MgTe5 in C2
functional: r2SCAN+rVV10
total magnetic moment per atom: 0.00 μB/atom

V2Ru4CuGe in P4/mmm, tetragonal
functional: DFT-r2SCAN
total magnetic moment per atom: 0.00 μB/atom

Ca5Sm2Rh in Cmcm, orthorhombic
functional: DFT-PBEsol
remark: 4f moments left out
total magnetic moment per atom: 0.00 μB/atom

YSb in P-6m2, hexagonal
functional: DFT-r2SCAN
total magnetic moment per atom: 0.00 μB/atom